DFT results

Formula; Symmetry; Method; Remark; Result
Sc₂SnO₅; C2/c; HSE06; -; "computed direct band gap 5.12 eV; mass per unit volume 4.51 g/cm^3; energy above the lowest-energy combination of other phases 26 meV/atom"
Mg₇NiTa₁₆O₄₈; Fmmm; HSE06; the magnetic order is undecided; "largest atomic magnetic moment 1.73 μ_B; net magnetization 0.03 T"
Hg3ZnS4; P-43m; r2SCAN+rVV10; -; "Eb (hydrogenic donor) 2.0 meV; effective Bohr radius of a hydrogenic donor 186.7 Å; ε_static (point-charge screening) 19.2"
AgInGeS₄; I4̄; r2SCAN+rVV10; -; magnetic moment 0.00 μ_B/atom
VW₃(221) slab; Fm3̄m; r2SCAN; -; E_vac − EF 4.27 eV
RaBe(AsO₄)F(010) slab; Cc; r2SCAN+rVV10; -; "E_vac − E_CBM (semilocal DFT) 2.45 eV; semi-local DFT ionization potential (IP) 7.69 eV"
WAl₆Ge; Pm3̄; r2SCAN; -; "modulus of elasticity in shear 100 GPa; elastic modulus 237 GPa"
LaSnH(130) slab; Cmcm; r2SCAN; -; E_vac − EF 3.59 eV
Ag3Ga; P-6m2; r2SCAN+rVV10; -; magnetic moment 0.00 μ_B/atom
Cd3BeS4; Pmn21; r2SCAN+rVV10; -; "mass per unit volume 4.52 g/cm^3; energy above the lowest-energy combination of other phases 19 meV/atom; energy of cohesion 3.39 eV/atom"
Ba₃Mn₂O₈; R3̄m; r2SCAN; -; formation enthalpy -2.56 eV/atom
Cu₃Mo₂O₁₀; P2₁/c; r2SCAN; -; formation enthalpy -1.36 eV/atom